DFT results

- V_Si near the interface of a pseudomorphic Si0.5Ge0.5 epilayer on Si(001), 3.5 Å into the Si0.5Ge0.5 from interface 1, at a site bonded to 2 Ge + 2 Si: TASK (remark: one site in one model; the same calculation in HSE06 missed its lab check) transition level above valence band of Si0.5Ge0.5 (0/-1) 0.25 eV, transition level above valence band of Si0.5Ge0.5 (-1/-2) 0.27 eV
- NH2/NH3-terminated GaN(0001) (3:1 ratio, all surface Ga atoms capped), band of the N-H stretch of hydrogen-bonded NH3 bonded to Ga (mixed with the N-H stretch of hydrogen-bonded NH2 bonded to Ga; the highest in wavenumber of 3 such; 3 modes per cell), 1.0 nm² cell: r2SCAN+rVV10 (remark: not checked against measurements; the slab has an unscreened polarization field) infrared intensity (per cell, field normal to the surface) 0.6 km/mol
- Sn single atom on suspended monolayer h-BN with a single V_B defect: HSE06+rVV10 on r2SCAN+rVV10 geometries (remark: the same calculation in r2SCAN+rVV10 missed its lab check; the path didn't fully converge) energy relative to the free atom (at the transition state for passing through) -4.12 eV, energy relative to an adatom on the pristine sheet (at the transition state for passing through) -3.59 eV
- hydroxylated (-111) surface of monoclinic HfO2 with 2.3 terminal and 2.3 bridging OH groups per nm², surface O atom (bonded to 3 Hf, and to Hf of the adsorbate; 1.5 Å below the adsorbate-free surface's top heavy atom) beside the adsorbed product of the step O-H* + O-Hf(NEt2)3* → (O)2Hf(NEt2)2* + HNEt2 (earlier: Hf(NEt2)4 binds at O-H and loses NEt2 as HNEt2), coverage 0.76 per nm²: HSE06 ΔSCF on r2SCAN+rVV10 geometries (remark: its lab check passed, but had no case like this; the product may have lower forms) core-level O 1s binding energy (from the vacuum level of the adsorbate-free surface, calibrated to one measured line) 535.37 eV, core-level O 1s binding-energy shift (relative to the substrate's own line) 0.18 eV
- the product complex of the gas-phase ligand exchange TiBr4 + AlH3 → TiHBr3 + AlH2Br, singlet: ωB97X-D3(BJ) Al-Br distance (bond that the reaction forms) 2.25 Å, Al-Br Mayer bond order (bond that the reaction forms) 1.18
- reaction SiH4* + Br* → SiH3* + HBr* on Si-terminated tetragonal MoSi2(112): optB88-vdW//rev-vdW-DF2 (remark: not checked against measurements) reaction energy (each species adsorbed separately) 0.76 eV
- gas-phase reaction Al(CH3CH(CH2)CH3)Cl2 → AlCl2 + CH3CH(CH2)CH3: rev-vdW-DF2//PBE0-D3(BJ) (remark: not checked against measurements) reaction enthalpy at 298 K 310.1 kJ/mol
- thermal ALD of Mo on Mo(110) from Mo(PhEt)2, then CH3OH, doses: 10 Pa for 2 s then 100 Pa for 10 s, with 5 s purges, PhEt: ethylbenzene: a mean-field microkinetic model on r2SCAN+rVV10//rev-vdW-DF2 (worse than guessing on published processes) (remark: this model missed its lab check; the model has no sink for the precursor's carbon, so any that stays limits growth; saturation is unsure, as dense layers rebuild the surface; no growth of Mo, with solid C favoured; that may be false, as this functional puts deposition too far uphill) net Mo growth per cycle (100 °C) 0.00 atoms/nm², net Mo growth per cycle (300 °C) 0.00 atoms/nm², net Mo growth per cycle (400 °C) 0.00 atoms/nm²
- gas-phase reaction Ru(acac)2(cod) → Ru(acac)(cod) + acac, acac: acetylacetonato, cod: 1,5-cyclooctadiene: a collision-limit estimate on r2SCAN-D4//PBE0-D3(BJ) (remark: not checked against measurements) log10 of an upper bound on the high-pressure rate constant in s⁻¹ (200 °C) -9.6, log10 of an upper bound on the high-pressure rate constant in s⁻¹ (300 °C) -4.1, log10 of an upper bound on the high-pressure rate constant in s⁻¹ (400 °C) -0.1
- Ca/Hf co-substituted wurtzite AlN with cation-site fractions of 25% Ca and 25% Hf, stress-free, one quasi-random Al24Ca12Hf12N48 cell, uniform polarization reversal through the layered hexagonal structure: r²SCAN (remark: not checked against measurements) switching barrier 114.6 meV per formula unit, energy of the reversed state relative to the start, with the dopants left in place -7.9 meV per formula unit, spontaneous polarization (half the charge switched along c) 95.9 μC/cm²
- amorphous WO3 with 4.1 OH per nm² (a model of tungsten's native oxide), reaction O-H* + Ru(PhEt)(Et-chd) → O-Ru(Et-chd)(PhEt·H)* (Ru(PhEt)(Et-chd) = (1-ethyl-1,4-cyclohexadiene)(ethylbenzene)ruthenium), 1.46 nm² cell: HSE06-D3(BJ)//r2SCAN+rVV10 (remark: not checked against measurements; its electronic state is in doubt; one patch of a glass that a learned potential made; the path runs on past a lower product) reaction energy (from the separated reactants to the adsorbed products) -1.32 eV
- clean RuAl(110) surface, surface Ru atom (bonded to 6 Al and 4 Ru, and to 2 C and Co of the adsorbate; 0.3 Å above the adsorbate-free surface's top heavy atom) beside reacted CoCp2 (split into C10H8Co (on Ru) and 2 × H (on Ru)), coverage 1.00 per nm²: RPBE ΔSCF on r2SCAN+rVV10 geometries (remark: its lab check passed, but had no case like this; its calibration, in a metal, may not carry over; other products may be lower) core-level Ru 3d5/2 binding energy (from the Fermi level, calibrated to one measured line) 279.17 eV